PET-MAD-S 1.6 (machine-learned potential) run on trigonal Cd2AsBr (space group P3m1) finished: volume = 31.2 Å³ per atom